{"compound": "rhombohedral InGa₄P₂Sb₃", "space_group": "R3m, No. 160", "system": "at 1 GPa", "method": "PBEsol", "lowest ω_opt(Γ) (< 0 if imaginary) [cm-1]": 32.37}
{"compound": "rhombohedral HgCd₃STe₃", "space_group": "R3m, No. 160", "method": "PET-OMAD-S+D3(BJ) (machine-learned potential)", "formation energy [eV atom⁻¹]": -0.3}
{"compound": "hexagonal LaCuSb", "space_group": "P6̄m2, No. 187", "system": "on the lattice of LaPtSb", "method": "PBEsol", "remark": "without LO-TO splitting", "top zone-centre optical mode [cm-1]": 179}
{"compound": "orthorhombic SnGe₅Si₂", "space_group": "Cmm2, No. 35", "system": "+4.5% biaxial strain in the (001) plane", "method": "vdW-DF2", "atomic volume [Å³/atom]": 28}
{"compound": "tetragonal SrPd₂SiP", "space_group": "I4mm, No. 107", "method": "r2SCAN+SOC", "atomic volume [Å³/atom]": 18}
{"compound": "cubic MgNi₃S₄", "space_group": "P4̄3m, No. 215", "system": "+3% shear strain between [001] and [110]", "method": "r2SCAN", "remark": "without LO-TO splitting", "top zone-centre optical mode [cm-1]": 467}
{"compound": "tetragonal LaZrGe", "space_group": "P4/nmm, No. 129", "method": "PBEsol", "atomic volume [Å³/atom]": 24}
{"compound": "cubic FeCoAl₂", "space_group": "Fm3̄m, No. 225", "system": "at 5 GPa", "method": "MS2", "atomic volume [Å³/atom]": 11}
{"compound": "cubic ErMnIr₄", "space_group": "F4̄3m, No. 216", "system": "on the lattice of ErMnCo4", "method": "PBEsol", "theoretical energy band gap [eV]": 0.0}
{"compound": "monoclinic KNaLi₂Be₄P₄", "space_group": "C2/m, No. 12", "method": "r2SCAN", "low-frequency dielectric constant": 13}
{"compound": "ScGeSb", "space_group": "P4/nmm", "method": "PET-OMat-S (machine-learned potential)", "elastic constant C44 [GPa]": 36.21, "VRH Poisson's ratio": 0.236, "longitudinal acoustic velocity (polycrystalline average) [km s⁻¹]": 4.603, "speed of sound (shear waves, polycrystal) [km s⁻¹]": 2.705, "Debye temperature from elastic constants [K]": 318.8}
{"compound": "TlSe-type InGaTe₂", "space_group": "I4/mcm, No. 140", "system": "+2% biaxial strain in the (110) plane", "method": "LDA", "remark": "without LO-TO splitting", "top zone-centre optical mode [cm-1]": 219}
{"compound": "Mg3MoP4", "space_group": "Pmn21", "system": "+1% uniaxial strain along [100]", "method": "PET-OMAD-S (machine-learned potential)", "energy difference ΔE with respect to the unstrained lattice [meV/atom]": 0.182, "σ (uniaxial, tension positive) [GPa]": 0.236}
{"compound": "h-BN", "space_group": "P63/mmc", "system": "+3% shear strain between [1-100] and [0001]", "method": "rVV10", "lowest ω_opt(Γ) (< 0 if imaginary) [cm-1]": 45.79}
{"compound": "hexagonal FeTe", "space_group": "P6₃/mmc, No. 194", "system": "on the lattice of PdTe", "method": "PBEsol", "density of states within about 0.2 eV of the Fermi energy [states/eV per atom]": 1.553, "mean Fermi velocity ⟨v_F⟩ [10⁵ m/s]": 2.178, "spin polarisation near the Fermi level [%]": -62.73, "maximum local spin moment [μ_B]": 2.532, "observed": "unstrained FeTe (P4/nmm): ordered moment 2 μB (for Fe, approximate value, slight excess Fe, neutron diffraction)"}
{"compound": "PbSnS2", "space_group": "R-3m", "method": "PBEsol", "atomic volume [Å³/atom]": 25}